{"compound": "monoclinic Ca₅Ge₂N₆", "space_group": "C2/c", "method": "DFT-r2SCAN", "remark": "without LO-TO splitting", "highest phonon wavenumber at q = 0 (without LO–TO splitting) [1/cm]": 765}
{"compound": "Rb3Ru2Cl9", "space_group": "P63/mmc", "method": "r2SCAN+rVV10", "remark": "without LO-TO splitting", "highest phonon wavenumber at q = 0 (without LO–TO splitting) [1/cm]": 351}
{"compound": "orthorhombic Cu₃AsS₄", "space_group": "Pmn2₁", "method": "DFT-r2SCAN", "remark": "without LO-TO splitting", "highest phonon wavenumber at q = 0 (without LO–TO splitting) [1/cm]": 348}
{"compound": "monoclinic La₂MnZrS₆", "space_group": "P2₁/c", "method": "DFT-r2SCAN", "remark": "without LO-TO splitting", "highest phonon wavenumber at q = 0 (without LO–TO splitting) [1/cm]": 356}